Y4PoTe3 [Pm-3m] by r2SCAN+SOC => energy of formation -1.39 eV/atom